## HfP$_{2}$S$_{6}$ [P4$_{2}$/m]
DFT (r2SCAN) results
remark: without LO-TO splitting
top zone-centre optical mode: 634 cm⁻¹

## NiMn$_{2}$SnO$_{6}$ [P1]
r²SCAN+U results
remark: without LO-TO splitting
top zone-centre optical mode: 630 cm⁻¹

## Ba$_{2}$BiScO$_{6}$ [Fm$\bar{3}$m]
DFT (r2SCAN) results
remark: without LO-TO splitting
top zone-centre optical mode: 713 cm⁻¹

## Sr4Bi2O [I4/mmm]
r²SCAN+rVV10 results
remark: has imaginary modes; without LO-TO splitting
top zone-centre optical mode: 289 cm⁻¹

## Ba2ScIrO6 [Fm-3m]
DFT (r2SCAN) results
remark: without LO-TO splitting
top zone-centre optical mode: 762 cm⁻¹

## Sr3TaO6 [P21/c]
DFT (r2SCAN) results
remark: has imaginary modes; without LO-TO splitting
top zone-centre optical mode: 735 cm⁻¹

## KCaUCl$_{6}$ [P$\bar{3}$1c]
r²SCAN+U results
remark: without LO-TO splitting
top zone-centre optical mode: 270 cm⁻¹

## Co3FeS4 [P-43m]
r²SCAN+U results
remark: without LO-TO splitting
top zone-centre optical mode: 364 cm⁻¹